formula & space group & case & theory & volume [Å³/atom] \\
\hline
wurtzite AlP & P63mc & at 1 GPa & GFN1-xTB (tight binding) & 21.2 \\
VNbCN & R3m & - & PET-OMat-S (machine-learned potential) & 10.2 \\
Mo$_3$WN$_4$ & P$\bar{3}$m1, trigonal & - & MACE-MPA-0 (machine-learned potential) & 9.9 \\
MgLa2BiO6 & R-3 & - & MACE-MPA-0 (machine-learned potential) & 14.5 \\
BaClI & F-43m & - & MACE-MPA-0 (machine-learned potential) & 41.4 \\
SnTiSr$_2$O$_6$ & Fm$\bar{3}$m, cubic & +2% uniaxial strain parallel to [110] & DFT (PBEsol) & 12.7 \\
AlGaP$_2$ & P3m1, trigonal & -3% uniaxial strain parallel to [11$\bar{2}$0] & DFT (r2SCAN) & 20.1 \\
Cu₂AsBr & P3m1 & -3% uniaxial deformation along [112̄0] & SevenNet-0 (machine-learned potential) & 20.5 \\